Relaxed structures from a DFT study of SiMe4 adsorbed on fluorinated anatase TiO2(101), with 5.2 terminal F and 5.2 bridging F per nm²

They can include metastable forms and reference structures, such as a clean host or a free molecule. Learned potentials proposed many of the starting structures, and made any amorphous part.

A slab (C4F24H12O84SiTi48), relaxed in r2SCAN+rVV10 with the first 42 atoms held:
173
Lattice="11.3252 0 0 0 10.2475 0 0 0 36" pbc="T T F"
F 3.767 3.546 5.002
F 7.538 3.544 5.002
F 11.314 3.545 5
F 1.879 8.669 5.002
F 5.65 8.667 5.001
F 9.429 8.669 5.001
F 3.764 1.224 6.089
F 7.542 1.224 6.09
F 11.317 1.224 6.089
F 1.877 6.347 6.089
F 5.652 6.347 6.089
F 9.429 6.348 6.089
Ti 3.766 3.128 6.697
Ti 7.542 3.128 6.697
Ti 11.317 3.127 6.695
Ti 1.878 8.25 6.697
Ti 5.652 8.25 6.696
Ti 9.428 8.251 6.696
O 1.878 3.411 6.979
O 5.653 3.412 6.982
O 9.428 3.411 6.98
O 3.765 8.535 6.982
O 7.541 8.535 6.98
O 11.316 8.536 6.98
O 3.765 4.921 7.495
O 7.541 4.921 7.494
O 11.316 4.92 7.494
O 1.878 10.044 7.495
O 5.653 10.044 7.493
O 9.428 10.045 7.494
Ti 3.766 0.142 7.724
Ti 7.541 0.141 7.724
Ti 11.317 0.142 7.724
Ti 1.879 5.265 7.725
Ti 5.654 5.265 7.725
Ti 9.43 5.266 7.725
O 3.767 1.957 8.402
O 7.542 1.957 8.403
O 11.316 1.958 8.403
O 1.879 7.081 8.402
O 5.655 7.081 8.403
O 9.43 7.081 8.403
O 1.878 4.925 9.567
O 5.653 4.924 9.568
O 9.429 4.924 9.567
O 3.767 10.049 9.568
O 7.54 10.048 9.568
O 11.316 10.049 9.567
Ti 3.767 1.675 10.265
Ti 7.541 1.675 10.264
Ti 11.316 1.676 10.264
Ti 1.879 6.8 10.265
Ti 5.654 6.799 10.265
Ti 9.429 6.799 10.265
O 1.879 2.019 10.467
O 5.654 2.018 10.469
O 9.429 2.019 10.468
O 3.766 7.142 10.468
O 7.542 7.142 10.469
O 11.317 7.143 10.468
O 3.766 3.508 11.024
O 7.541 3.508 11.024
O 11.316 3.508 11.025
O 1.879 8.632 11.025
O 5.654 8.632 11.025
O 9.429 8.632 11.026
Ti 1.879 3.854 11.221
Ti 5.654 3.854 11.222
Ti 9.429 3.854 11.221
Ti 3.767 8.979 11.222
Ti 7.541 8.979 11.223
Ti 11.316 8.978 11.221
O 3.765 0.588 11.907
O 7.543 0.588 11.908
O 11.316 0.589 11.907
O 1.878 5.711 11.906
O 5.654 5.711 11.907
O 9.43 5.711 11.906
O 1.879 3.554 13.094
O 5.654 3.554 13.095
O 9.428 3.554 13.094
O 3.768 8.678 13.096
O 7.54 8.678 13.096
O 11.317 8.679 13.094
Ti 3.767 0.284 13.776
Ti 7.541 0.284 13.776
Ti 11.316 0.286 13.773
Ti 1.88 5.409 13.774
Ti 5.654 5.409 13.775
Ti 9.428 5.409 13.774
O 1.879 0.633 13.977
O 5.654 0.633 13.977
O 9.429 0.632 13.978
O 3.767 5.758 13.975
O 7.541 5.757 13.976
O 11.316 5.755 13.978
O 3.767 2.12 14.539
O 7.541 2.12 14.539
O 11.316 2.122 14.537
O 1.879 7.244 14.536
O 5.654 7.244 14.542
O 9.429 7.244 14.536
Ti 1.879 2.458 14.747
Ti 5.654 2.458 14.749
Ti 9.428 2.458 14.747
Ti 11.316 7.58 14.747
Ti 3.767 7.581 14.751
Ti 7.541 7.581 14.751
O 1.885 4.345 15.428
O 5.654 4.346 15.431
O 9.423 4.345 15.428
O 3.766 9.469 15.432
O 7.542 9.469 15.432
O 11.317 9.47 15.431
O 1.878 2.189 16.609
O 5.654 2.19 16.61
O 9.429 2.189 16.61
O 3.763 7.312 16.611
O 7.544 7.312 16.611
O 11.316 7.31 16.605
Ti 1.88 4.034 17.26
Ti 5.654 4.033 17.262
Ti 9.427 4.034 17.26
Ti 3.766 9.152 17.263
Ti 7.541 9.152 17.263
Ti 11.316 9.152 17.258
O 3.767 4.365 17.515
O 7.54 4.365 17.515
O 11.316 4.367 17.497
O 1.878 9.483 17.519
O 5.654 9.485 17.514
O 9.429 9.483 17.519
O 11.316 0.75 18.033
O 3.766 0.752 18.029
O 7.541 0.752 18.029
O 1.88 5.876 18.036
O 5.654 5.878 18.036
O 9.428 5.876 18.036
Ti 1.879 1.034 18.323
Ti 5.654 1.032 18.326
Ti 9.429 1.034 18.323
Ti 11.316 6.149 18.33
Ti 3.766 6.156 18.338
Ti 7.541 6.156 18.338
F 1.872 2.94 18.906
F 5.653 2.936 18.908
F 9.435 2.94 18.906
F 11.316 8.047 18.903
F 3.773 8.057 18.912
F 7.535 8.057 18.912
F 1.883 0.622 20.02
F 5.653 0.609 20.02
F 9.425 0.622 20.02
F 3.768 5.72 20.027
F 7.539 5.72 20.027
F 11.316 5.678 20.01
H 1.594 8.356 20.836
H 9.723 8.36 20.842
H 1.59 6.827 21.728
H 9.726 6.831 21.733
C 1.545 7.913 21.834
C 9.775 7.917 21.84
H 11.324 0.553 21.928
H 2.442 8.23 22.372
H 8.881 8.238 22.381
Si 0 8.456 22.75
C 0.002 0.074 22.909
H 0.888 0.424 23.445
H 10.448 0.426 23.453
H 0.001 6.584 24.387
C 0.002 7.675 24.452
H 0.885 7.971 25.023
H 10.447 7.972 25.026

A slab (C4F24H12O84SiTi48), relaxed in r2SCAN+rVV10 with the first 42 atoms held:
173
Lattice="11.3252 0 0 0 10.2475 0 0 0 36" pbc="T T F"
F 3.767 3.546 5.002
F 7.538 3.544 5.002
F 11.314 3.545 5
F 1.879 8.669 5.002
F 5.65 8.667 5.001
F 9.429 8.669 5.001
F 3.764 1.224 6.089
F 7.542 1.224 6.09
F 11.317 1.224 6.089
F 1.877 6.347 6.089
F 5.652 6.347 6.089
F 9.429 6.348 6.089
Ti 3.766 3.128 6.697
Ti 7.542 3.128 6.697
Ti 11.317 3.127 6.695
Ti 1.878 8.25 6.697
Ti 5.652 8.25 6.696
Ti 9.428 8.251 6.696
O 1.878 3.411 6.979
O 5.653 3.412 6.982
O 9.428 3.411 6.98
O 3.765 8.535 6.982
O 7.541 8.535 6.98
O 11.316 8.536 6.98
O 3.765 4.921 7.495
O 7.541 4.921 7.494
O 11.316 4.92 7.494
O 1.878 10.044 7.495
O 5.653 10.044 7.493
O 9.428 10.045 7.494
Ti 3.766 0.142 7.724
Ti 7.541 0.141 7.724
Ti 11.317 0.142 7.724
Ti 1.879 5.265 7.725
Ti 5.654 5.265 7.725
Ti 9.43 5.266 7.725
O 3.767 1.957 8.402
O 7.542 1.957 8.403
O 11.316 1.958 8.403
O 1.879 7.081 8.402
O 5.655 7.081 8.403
O 9.43 7.081 8.403
O 1.878 4.925 9.568
O 5.653 4.925 9.568
O 9.429 4.925 9.568
O 3.766 10.049 9.567
O 7.54 10.048 9.567
O 11.316 10.049 9.567
Ti 3.765 1.676 10.265
Ti 7.541 1.676 10.264
Ti 11.316 1.676 10.264
Ti 1.878 6.799 10.265
Ti 5.653 6.8 10.265
Ti 9.429 6.799 10.265
O 1.878 2.019 10.468
O 5.653 2.019 10.468
O 9.428 2.019 10.469
O 3.766 7.143 10.467
O 7.541 7.142 10.468
O 11.316 7.143 10.468
O 3.765 3.509 11.025
O 7.541 3.509 11.025
O 11.316 3.509 11.025
O 1.878 8.632 11.024
O 5.653 8.632 11.024
O 9.428 8.632 11.025
Ti 1.878 3.854 11.223
Ti 5.653 3.854 11.222
Ti 9.428 3.854 11.223
Ti 3.766 8.978 11.22
Ti 7.541 8.978 11.221
Ti 11.316 8.979 11.221
O 3.765 0.588 11.906
O 7.541 0.588 11.906
O 11.316 0.589 11.907
O 1.878 5.712 11.907
O 5.653 5.713 11.907
O 9.428 5.712 11.908
O 1.877 3.555 13.095
O 5.653 3.556 13.094
O 9.429 3.555 13.096
O 3.765 8.678 13.093
O 7.54 8.678 13.094
O 11.316 8.679 13.095
Ti 3.764 0.286 13.774
Ti 7.541 0.286 13.774
Ti 11.315 0.286 13.775
Ti 1.877 5.409 13.775
Ti 5.653 5.41 13.774
Ti 9.428 5.409 13.775
O 1.877 0.634 13.976
O 5.653 0.632 13.977
O 9.428 0.634 13.976
O 3.765 5.758 13.977
O 7.54 5.757 13.977
O 11.315 5.756 13.979
O 3.765 2.121 14.535
O 7.54 2.121 14.537
O 11.315 2.121 14.54
O 1.877 7.245 14.538
O 5.653 7.246 14.538
O 9.428 7.245 14.537
Ti 5.652 2.456 14.747
Ti 3.765 7.583 14.746
Ti 7.541 7.583 14.747
Ti 11.315 7.583 14.749
Ti 1.877 2.458 14.751
Ti 9.428 2.458 14.751
O 1.88 4.346 15.432
O 5.652 4.347 15.431
O 9.426 4.346 15.432
O 3.76 9.47 15.428
O 7.545 9.47 15.428
O 11.314 9.47 15.43
O 1.879 2.188 16.61
O 5.651 2.187 16.604
O 9.426 2.189 16.611
O 3.764 7.314 16.609
O 7.541 7.314 16.609
O 11.314 7.315 16.61
Ti 1.877 4.029 17.263
Ti 5.652 4.029 17.258
Ti 9.427 4.03 17.263
Ti 3.763 9.159 17.26
Ti 7.542 9.158 17.26
Ti 11.315 9.158 17.262
O 3.765 4.359 17.522
O 7.539 4.362 17.517
O 11.314 4.363 17.512
O 1.876 9.491 17.513
O 5.652 9.492 17.497
O 9.428 9.49 17.515
O 3.764 0.754 18.036
O 7.541 0.754 18.034
O 11.314 0.755 18.036
O 1.877 5.877 18.026
O 5.652 5.875 18.031
O 9.427 5.877 18.03
Ti 1.877 1.033 18.338
Ti 5.652 1.026 18.329
Ti 9.427 1.034 18.337
Ti 3.764 6.16 18.32
Ti 7.539 6.159 18.322
Ti 11.315 6.157 18.325
F 1.866 2.934 18.912
F 5.66 2.925 18.902
F 9.431 2.935 18.912
F 3.77 8.066 18.904
F 7.533 8.065 18.905
F 11.316 8.061 18.908
F 1.872 0.595 20.026
F 5.653 0.557 20.01
F 9.428 0.6 20.027
F 7.542 5.746 20.019
F 11.317 5.734 20.019
F 3.756 5.753 20.019
H 4.025 3.246 20.784
H 7.216 3.244 20.885
H 3.997 1.722 21.684
H 7.186 1.719 21.781
C 4.043 2.809 21.785
C 7.136 2.805 21.882
H 5.621 5.694 21.924
H 3.131 3.132 22.294
H 8.014 3.127 22.448
Si 5.561 3.35 22.746
C 5.562 5.215 22.903
H 4.654 5.573 23.392
H 6.416 5.561 23.491
H 5.498 1.481 24.383
C 5.502 2.571 24.448
H 4.604 2.874 24.991
H 6.366 2.864 25.049

A slab (C4F24H12O84SiTi48), relaxed in r2SCAN+rVV10 with the first 42 atoms held:
173
Lattice="11.3252 0 0 0 10.2475 0 0 0 36" pbc="T T F"
F 3.767 3.546 5.002
F 7.538 3.544 5.002
F 11.314 3.545 5
F 1.879 8.669 5.002
F 5.65 8.667 5.001
F 9.429 8.669 5.001
F 3.764 1.224 6.089
F 7.542 1.224 6.09
F 11.317 1.224 6.089
F 1.877 6.347 6.089
F 5.652 6.347 6.089
F 9.429 6.348 6.089
Ti 3.766 3.128 6.697
Ti 7.542 3.128 6.697
Ti 11.317 3.127 6.695
Ti 1.878 8.25 6.697
Ti 5.652 8.25 6.696
Ti 9.428 8.251 6.696
O 1.878 3.411 6.979
O 5.653 3.412 6.982
O 9.428 3.411 6.98
O 3.765 8.535 6.982
O 7.541 8.535 6.98
O 11.316 8.536 6.98
O 3.765 4.921 7.495
O 7.541 4.921 7.494
O 11.316 4.92 7.494
O 1.878 10.044 7.495
O 5.653 10.044 7.493
O 9.428 10.045 7.494
Ti 3.766 0.142 7.724
Ti 7.541 0.141 7.724
Ti 11.317 0.142 7.724
Ti 1.879 5.265 7.725
Ti 5.654 5.265 7.725
Ti 9.43 5.266 7.725
O 3.767 1.957 8.402
O 7.542 1.957 8.403
O 11.316 1.958 8.403
O 1.879 7.081 8.402
O 5.655 7.081 8.403
O 9.43 7.081 8.403
O 1.878 4.925 9.568
O 5.653 4.925 9.568
O 9.429 4.925 9.568
O 3.766 10.049 9.567
O 7.541 10.048 9.567
O 11.316 10.049 9.567
Ti 3.766 1.676 10.265
Ti 7.542 1.676 10.264
Ti 11.316 1.676 10.264
Ti 1.878 6.799 10.265
Ti 5.654 6.8 10.265
Ti 9.429 6.799 10.265
O 1.879 2.019 10.468
O 5.654 2.019 10.468
O 9.429 2.019 10.469
O 3.766 7.143 10.468
O 7.542 7.142 10.468
O 11.317 7.143 10.468
O 3.766 3.509 11.025
O 7.542 3.509 11.025
O 11.316 3.509 11.025
O 1.879 8.632 11.024
O 5.654 8.632 11.024
O 9.429 8.632 11.025
Ti 1.878 3.854 11.223
Ti 5.654 3.854 11.222
Ti 9.429 3.854 11.223
Ti 3.766 8.978 11.22
Ti 7.542 8.978 11.22
Ti 11.316 8.979 11.222
O 3.766 0.588 11.906
O 7.542 0.588 11.906
O 11.317 0.588 11.907
O 1.879 5.712 11.907
O 5.654 5.713 11.907
O 9.429 5.712 11.908
O 1.878 3.555 13.095
O 5.654 3.556 13.094
O 9.43 3.555 13.096
O 3.767 8.678 13.094
O 7.541 8.678 13.094
O 11.317 8.679 13.095
Ti 3.765 0.286 13.774
Ti 7.542 0.286 13.774
Ti 11.317 0.286 13.775
Ti 1.879 5.409 13.775
Ti 5.654 5.41 13.774
Ti 9.43 5.409 13.776
O 1.878 0.634 13.976
O 5.654 0.632 13.977
O 9.43 0.634 13.976
O 3.767 5.757 13.977
O 7.542 5.757 13.977
O 11.317 5.756 13.979
O 3.766 2.121 14.536
O 7.542 2.121 14.536
O 11.317 2.121 14.54
O 1.879 7.245 14.537
O 5.654 7.245 14.538
O 9.429 7.245 14.538
Ti 5.654 2.456 14.747
Ti 3.766 7.583 14.747
Ti 7.542 7.583 14.747
Ti 11.317 7.583 14.749
Ti 1.879 2.458 14.751
Ti 9.429 2.458 14.751
O 1.881 4.346 15.432
O 5.654 4.347 15.43
O 9.427 4.345 15.432
O 3.761 9.47 15.428
O 7.546 9.47 15.428
O 11.317 9.47 15.431
O 1.88 2.189 16.611
O 5.654 2.187 16.604
O 9.427 2.188 16.611
O 3.766 7.314 16.609
O 7.542 7.314 16.609
O 11.317 7.314 16.61
Ti 1.879 4.03 17.263
Ti 5.654 4.029 17.258
Ti 9.429 4.029 17.263
Ti 3.764 9.158 17.26
Ti 7.544 9.159 17.26
Ti 11.317 9.158 17.262
O 3.767 4.361 17.519
O 7.541 4.36 17.52
O 11.317 4.363 17.513
O 1.878 9.49 17.514
O 5.654 9.492 17.498
O 9.43 9.49 17.514
O 3.765 0.754 18.035
O 7.543 0.754 18.035
O 11.317 0.755 18.036
O 1.879 5.877 18.029
O 5.654 5.875 18.031
O 9.429 5.877 18.028
Ti 1.879 1.033 18.337
Ti 5.654 1.026 18.329
Ti 9.429 1.033 18.338
Ti 3.766 6.159 18.322
Ti 7.542 6.159 18.321
Ti 11.316 6.157 18.325
F 1.873 2.935 18.912
F 5.652 2.925 18.902
F 9.437 2.934 18.912
F 3.773 8.065 18.905
F 7.535 8.065 18.905
F 11.316 8.061 18.908
F 1.877 0.598 20.027
F 5.654 0.557 20.01
F 9.432 0.597 20.027
F 3.762 5.748 20.02
F 7.547 5.75 20.02
F 11.316 5.734 20.019
H 4.065 3.238 20.85
H 7.256 3.241 20.824
H 4.072 1.712 21.746
H 7.265 1.715 21.72
C 4.121 2.799 21.849
C 7.216 2.801 21.823
H 5.661 5.686 21.93
H 3.23 3.121 22.394
H 8.116 3.125 22.354
Si 5.676 3.341 22.75
C 5.674 5.206 22.91
H 6.563 5.559 23.439
H 4.798 5.555 23.461
H 5.693 1.469 24.385
C 5.691 2.559 24.451
H 4.814 2.854 25.032
H 6.577 2.857 25.017

A slab (C4F24H12O84SiTi48), relaxed in r2SCAN+rVV10 with the first 42 atoms held:
173
Lattice="11.3252 0 0 0 10.2475 0 0 0 36" pbc="T T F"
F 3.767 3.546 5.002
F 7.538 3.544 5.002
F 11.314 3.545 5
F 1.879 8.669 5.002
F 5.65 8.667 5.001
F 9.429 8.669 5.001
F 3.764 1.224 6.089
F 7.542 1.224 6.09
F 11.317 1.224 6.089
F 1.877 6.347 6.089
F 5.652 6.347 6.089
F 9.429 6.348 6.089
Ti 3.766 3.128 6.697
Ti 7.542 3.128 6.697
Ti 11.317 3.127 6.695
Ti 1.878 8.25 6.697
Ti 5.652 8.25 6.696
Ti 9.428 8.251 6.696
O 1.878 3.411 6.979
O 5.653 3.412 6.982
O 9.428 3.411 6.98
O 3.765 8.535 6.982
O 7.541 8.535 6.98
O 11.316 8.536 6.98
O 3.765 4.921 7.495
O 7.541 4.921 7.494
O 11.316 4.92 7.494
O 1.878 10.044 7.495
O 5.653 10.044 7.493
O 9.428 10.045 7.494
Ti 3.766 0.142 7.724
Ti 7.541 0.141 7.724
Ti 11.317 0.142 7.724
Ti 1.879 5.265 7.725
Ti 5.654 5.265 7.725
Ti 9.43 5.266 7.725
O 3.767 1.957 8.402
O 7.542 1.957 8.403
O 11.316 1.958 8.403
O 1.879 7.081 8.402
O 5.655 7.081 8.403
O 9.43 7.081 8.403
O 1.878 4.925 9.567
O 5.653 4.925 9.568
O 9.429 4.925 9.567
O 3.766 10.049 9.568
O 7.54 10.048 9.568
O 11.316 10.049 9.567
Ti 3.767 1.676 10.265
Ti 7.541 1.676 10.264
Ti 11.316 1.677 10.264
Ti 1.879 6.8 10.265
Ti 5.654 6.8 10.265
Ti 9.429 6.8 10.265
O 1.879 2.019 10.468
O 5.654 2.019 10.468
O 9.429 2.019 10.469
O 3.766 7.143 10.468
O 7.541 7.143 10.469
O 11.316 7.143 10.468
O 3.766 3.509 11.024
O 7.541 3.509 11.025
O 11.316 3.509 11.024
O 1.879 8.633 11.025
O 5.654 8.632 11.025
O 9.429 8.633 11.025
Ti 1.879 3.854 11.221
Ti 5.654 3.855 11.222
Ti 9.428 3.854 11.221
Ti 3.767 8.979 11.222
Ti 7.541 8.979 11.223
Ti 11.316 8.979 11.221
O 3.766 0.589 11.907
O 7.541 0.589 11.908
O 11.317 0.59 11.907
O 1.879 5.712 11.906
O 5.654 5.713 11.907
O 9.429 5.712 11.906
O 1.878 3.555 13.094
O 5.654 3.555 13.095
O 9.429 3.555 13.094
O 3.767 8.679 13.095
O 7.54 8.679 13.096
O 11.316 8.68 13.094
Ti 3.767 0.285 13.775
Ti 7.541 0.285 13.775
Ti 11.316 0.287 13.773
Ti 1.88 5.411 13.774
Ti 5.654 5.41 13.775
Ti 9.428 5.411 13.774
O 1.879 0.634 13.977
O 5.654 0.633 13.979
O 9.429 0.634 13.977
O 3.767 5.759 13.976
O 7.541 5.759 13.976
O 11.316 5.757 13.977
O 3.766 2.122 14.538
O 7.541 2.122 14.538
O 11.316 2.122 14.538
O 1.879 7.245 14.536
O 5.654 7.245 14.54
O 9.428 7.245 14.536
Ti 1.879 2.46 14.747
Ti 5.654 2.46 14.749
Ti 9.428 2.46 14.747
Ti 11.316 7.581 14.747
Ti 3.766 7.583 14.751
Ti 7.541 7.582 14.751
O 1.883 4.347 15.428
O 5.654 4.347 15.431
O 9.424 4.347 15.428
O 3.764 9.47 15.432
O 7.543 9.47 15.432
O 11.316 9.471 15.431
O 1.879 2.191 16.609
O 5.654 2.192 16.61
O 9.428 2.191 16.609
O 3.765 7.313 16.611
O 7.543 7.313 16.611
O 11.316 7.312 16.605
Ti 1.881 4.036 17.26
Ti 5.654 4.036 17.262
Ti 9.427 4.036 17.26
Ti 3.767 9.154 17.263
Ti 7.541 9.154 17.263
Ti 11.316 9.154 17.258
O 3.767 4.367 17.514
O 7.541 4.367 17.514
O 11.316 4.369 17.498
O 1.878 9.485 17.519
O 5.654 9.487 17.513
O 9.429 9.485 17.519
O 3.766 0.754 18.027
O 7.541 0.754 18.027
O 11.316 0.752 18.032
O 1.88 5.879 18.035
O 5.654 5.88 18.037
O 9.428 5.879 18.035
Ti 1.879 1.036 18.321
Ti 5.654 1.034 18.325
Ti 9.428 1.036 18.321
Ti 3.766 6.158 18.337
Ti 7.541 6.158 18.338
Ti 11.316 6.151 18.329
F 1.873 2.943 18.905
F 5.654 2.938 18.908
F 9.435 2.943 18.905
F 3.773 8.06 18.912
F 7.534 8.059 18.912
F 11.317 8.051 18.902
F 1.886 0.626 20.019
F 5.654 0.611 20.019
F 9.42 0.627 20.019
F 3.768 5.723 20.027
F 7.539 5.723 20.027
F 11.316 5.684 20.011
H 1.585 8.366 20.84
H 9.717 8.366 20.831
H 9.719 6.852 21.747
H 1.578 6.852 21.754
C 1.533 7.939 21.844
C 9.764 7.94 21.835
H 11.314 0.583 21.893
H 2.427 8.266 22.38
H 8.867 8.267 22.367
Si 11.309 8.496 22.746
C 11.309 0.115 22.88
H 0.864 0.473 23.419
H 10.424 0.474 23.41
H 11.303 6.649 24.411
C 11.303 7.741 24.459
H 0.858 8.046 25.03
H 10.42 8.047 25.024
